Calculated properties

We ran r2SCAN on yttrium gallium selenide (Y4GaSe3) (Cmcm) and found that its computed band gap is 0.00 eV.
We ran G0W0 with spin-orbit coupling on BeBr4Se4Zn5 (Cmm2) and found that its computed band gap is 3.92 eV.